Simulation summary

compound, case, theory, remark, "log10 of the site-normalized backward rate constant in s⁻¹ at unit coverages, 300 °C"
reaction Mo((CH3)3CN)* → Mo* + (CH3)3CN* on Mo(110) precovered with 10.7 O per nm², simulation cell of 1.12 nm² in the surface plane, harmonic transition-state theory on optB88-vdW//rev-vdW-DF2, "the same calculation in rev-vdW-DF2 missed its lab check on clean surfaces' barriers; the layer has a lower arrangement that the search missed; the layer rearranges into a higher form than its reference, and a lower one may exist; no saddle, and the path may rise further", 5.4